HSE06 hybrid DFT gives O at an interstitial site in zincblende CdS in No. 216 (chemical potentials referenced to the elemental phases) (remark: a lower state may be missing; not checked against measurements) a ΔH$_{f}$ (E$_{F}$ = E$_{VBM}$ + E$_{g}$/2) of 0.35 eV, a stable charge state q at midgap E$_{F}$ of 0.00 e, an E$_{form}$ at the VBM (q = +1) of -0.33 eV and an E$_{form}$ at the VBM (q = 0) of 0.35 eV. r2SCAN meta-GGA predicts that wurtzite-type AlN with chromium substituted on 16.7% of the cation sites (zero stress, one Al$_{40}$Cr$_{8}$N$_{48}$ special quasirandom structure (SQS), single-domain) (remark: the same calculation in r2SCAN+rVV10 missed its lab check; the gap is narrow, which makes responses unsure; uncertain, as one strain is very soft) has a piezoelectric coefficient d$_{33}$ of 8.3 pm/V, a piezoelectric coefficient d$_{31}$ of -3.1 pm/V and a piezoelectric coefficient d$_{15}$ of -1.4 pm/V. RPBE//rev-vdW-DF2 predicts that the reaction H2* + Cl* → HCl* + H* on Ir(111) precovered with 5.8 I per nm² (lateral cell area: 1.03 nm²) has a transition-state energy relative to the separately adsorbed products of 0.84 eV. RPBE//r²SCAN+rVV10 predicts that the reaction Hf* + TMEDA(g) → Hf(TMEDA)* (TMEDA = tetramethylethylenediamine) at a top Hf atom (originally bonded to 6 F) on glassy HfF$_{4}$ (A = 1.39 nm² per surface cell) (remark: not checked against measurements; one site of one small amorphous model) has a reaction energy of the ligand's uptake of -0.07 eV. HSE06 (relaxed in HSE06) predicts that V_O defect in amorphous Ga$_{2}$O$_{3}$ (independent structural model 3 with 180 atoms) (remark: a learned potential made the glass; not checked against measurements) has a long-range E$_{m}$ from the lowest-energy site in the +2 charge state of 1.57 eV. rev-vdW-DF2 predicts that the reaction CH2CHCH* → CHCHCH* + H* on Si-terminated C54-TiSi2(111) (remark: the surface itself rearranges) has a d$_{TS}$(C-H), breaking bond of 1.47 Å, an absolute value of the transition-state imaginary frequency, frozen slab of 880 cm⁻¹, a net adsorbate charge at the transition state from Bader analysis of -1.87 e and a zero-point energy contribution to the forward activation barrier of -0.15 eV. r²SCAN-D4//ωB97X-D3(BJ) predicts that the gas-phase dissociative electron attachment e⁻ + Rh(C5Me5)(CO)2 → Rh(C5Me5)(CO)⁻ + CO (remark: not checked against measurements) has a thermodynamic energy threshold E$_{thr}$ at 0 K of 1.19 eV. LAK gives F_O in a-HfO$_{2}$ between ruthenium electrodes with (0001) surfaces (3.0 Å from the electrode's outer plane at interface 1, in the amorphous HfO2, at a site bonded to 3 Hf + 1 Ru, 10.5×10¹³ per cm²) (remark: one site in one model; the defect moves or rebonds away from this site; includes another atom's leaving its site; includes a wider rearrangement of the stack; far spins add noise; not checked against measurements) a defect formation energy at the electrode Fermi level, referenced to F$_{2}$ and O$_{2}$ molecules of -0.56 eV. r²SCAN + Boltzmann transport with a constant mean free path predicts that the niobium ruthenium boride NbRuB in No. 51 (r2SCAN-relaxed structure, b < c < a) (remark: not checked against measurements) has an orbital contribution to the transverse MR ratio (3-axis avg., B·λ = 100 T·nm) of 1.7 %, an orbital contribution to the transverse MR ratio (3-axis avg., B·λ = 1000 T·nm) of 54 %, an ordinary (orbital) longitudinal magnetoresistance averaged over three axes at a field–mean-free-path product of 100 T nm of 0.69 % and an ordinary (orbital) longitudinal magnetoresistance averaged over three axes at a field–mean-free-path product of 1000 T nm of 12 %. transition-state theory on HSE06-D3(BJ)//r²SCAN+rVV10 gives pyrrole adsorbed on a-Si$_{3}$N$_{4}$ with 4.3 NH$_{2}$/nm² and 4.3 NH/nm² (slab cell with a surface area of 1.16 nm²) (remark: not checked against measurements; one patch of a glass that a learned potential made; the slab has a lower form) a k$_{B}$ T² d ln k$_{des}$/dT for molecular desorption at 250 °C of 0.75 eV, a log10 k$_{des}$ (k$_{des}$ in s⁻¹) for desorption of the intact molecule at 150 °C of 7.2, a log10 k$_{des}$ (k$_{des}$ in s⁻¹) for desorption of the intact molecule at 250 °C of 8.9, a log10 k$_{des}$ (k$_{des}$ in s⁻¹) for desorption of the intact molecule at 350 °C of 10.1 and a log10 k$_{des}$ (k$_{des}$ in s⁻¹) for desorption of the intact molecule at 450 °C of 10.9. r²SCAN+rVV10 gives a C atom (bonded to 2 H, C and Al) of intact adsorbed AlEt3 on clean RuAl(110) (at a coverage of 1.00/nm²) a C–H bond length of 1.10 Å, a C-C bond distance of 1.52 Å, a C–Al bond length of 2.00 Å and a height along the surface normal, measured from the adsorbate-free slab's topmost heavy atom of 3.3 Å. rev-vdW-DF2 predicts that the reaction CH3NH* → CH2NH* + H* on Al-terminated γ-TiAl(110) (remark: this method missed its lab check) has an activation barrier relative to the adsorbed reactant of 1.40 eV.